a vacuum-separated HfO2 (100) slab containing 6 cation layers and constructed from the monoclinic structure (space group P21/c) (biaxial strain ε = +1.5%, bare surfaces) was studied in one-shot HSE06 on r2SCAN+rVV10 orbitals and geometries (remark: this method missed its lab check; the k-mesh can miss a band edge), where its ionisation energy (from the bulk band edge, mean of both faces) equals 8.73 eV.

Within ωB97M-V//ωB97X-D3(BJ), the gas-phase formation of Ti(SiH3)Br3 and SiH3Br from TiBr4 and Si2H6 by silylation is found to have a Eckart tunneling factor at the highest transition state (100 °C) of 1, a Eckart tunneling factor at the highest transition state (200 °C) of 1, a Eckart tunneling factor at the highest transition state (300 °C) of 1 and a Eckart tunneling factor at the highest transition state (400 °C) of 1.